Simulation summary

With harmonic transition-state theory on optB88-vdW//rev-vdW-DF2, we obtain for the bimolecular surface reaction of Al(CH3)3F and RhF5 adsorbates to Al(CH3)2F and Rh(CH3)F5 adsorbates on the (111) face of rhodium (remark: the same calculation in rev-vdW-DF2 missed its lab check on barriers; only an estimate, as no saddle converged; further bonds break past the saddle) a common logarithm of the rate constant of the back reaction in s⁻¹ per site, at 300 °C and unit coverages of 0.1.

Calculations on SiBrI2(ads) → SiBrI(ads) + I(ads) on Si-terminated TaSi2(10-12) with harmonic transition-state theory on rev-vdW-DF2 (remark: this method missed its lab check on barriers; the surface itself rearranges) yield a common logarithm of the rate constant of the back reaction in s⁻¹ per site, at 300 °C and unit coverages of 8.3.